{"formula": "α-cristobalite SiO2(101) with 4.9 single silanols per nm²", "case": "band of the bend of OH bonded to Hf and Si (one mode per cell) at the reacting site before the step O-HfCl3* + Me2NNH2 → O-HfCl2(NHNMe2)* + HCl (earlier: HfCl4 binds at O-H and loses Cl as HCl), 1.6 nm² cell", "xc": "rev-vdW-DF2", "remark": "such values missed their lab check in r2SCAN+rVV10", "harmonic wavenumber [cm^-1]": 1124}